Simulation summary

formula	theory	remark	Ir-C bond length in the transition state (breaking bond) [angstrom]	imaginary frequency of the transition state (magnitude, rigid slab) [1/cm]	net Bader charge of the adsorbate at the transition state [e]	E_ZPE(TS) − E_ZPE(IS) [eV]
reaction Ir(MeCp)* → Ir* + (MeCp)* on Ir(111)	rev-vdW-DF2	DFT didn't follow the whole path	2.42	42	-0.20	-0.08